cubic La3Mg (#221); r2SCAN; electronic DOS in a window of about ±0.2 eV centered on the Fermi energy: 1.248 states/eV per atom